DFT-PBEsol run on RbKIn2Sb2H2 (space group Pm, #6) finished: enthalpy of mixing ΔH_mix from the R3m end members KInSbH and RbInSbH = 0.271 meV atom⁻¹